Computed values

Task: estimate the r2SCAN+D3(BJ) result for LaY2F3At6 (space group Cm).
Answer: theoretical band gap 2.41 eV

Q: What does PBEsol+DMFT give for half-Heusler BiCoHf?
A: The theoretical band gap is 0.90 eV.